Simulation summary

compound & system & method & remark & nickel 2p3/2 core-electron binding energy shift (ΔCEBE) from the same level in the substrate [eV] \\
\hline
clean NiSi(010) surface (indexed in Pnma with b as the shortest axis) & surface Ni atom (bonded to 5 Si, and to 2 C of the adsorbate; 0.2 Å above the adsorbate-free surface's top heavy atom) beside reacted MgCp2 (split into C5H5Mg (on Ni) and C5H5 (on Ni and Si)), at a coverage of 0.89/nm² & PBEsol ΔSCF on r2SCAN+rVV10 geometries & its lab check passed, but had no case like this; the thin slab distorts; the surface is metastable, as it has a lower form; other products may be lower & -0.84 \\